{"compound": "dissociation step *CH3OH → *CH3 + *OH on F/Ir(111) with 13.6 F atoms per nm² already on the surface", "system": "1.03 nm² cell", "method": "RPBE//rev-vdW-DF2", "remark": "not checked against measurements", "reaction energy with each species adsorbed separately [eV]": 0.90}